Calculations on the band of the antisymmetric deformation of CH3 bonded to Si (6 modes per cell) at the reacting site after the step Si-H* + SiMe3(NMe2) → Si-SiMe3* + HNMe2 on Si(110), with one H on each top Si atom (1.3 nm² cell) with rev-vdW-DF2 (remark: not checked against measurements; the product may have lower forms) yield an integrated IR absorption intensity per cell, polarised along the surface normal of 4.7 km/mol. With DFT-PBEsol, we obtain for the band of the symmetric Si-O stretch of O bonded to C and Si (mixed with the skeletal bend at Si bonded to C and three O; the higher in wavenumber of 2 such; one mode per cell) at the reacting site after the step O-H* + SiPh(OMe)3 → O-SiPh(OMe)2* + MeOH on hydroxylated α-cristobalite SiO₂(101) (single silanols, 4.9 OH/nm²) (1.6 nm² surface cell) (remark: not checked against measurements; the product may have lower forms; rough, from few k-points) an IIR per cell (in-plane, x + y) of 170 km/mol.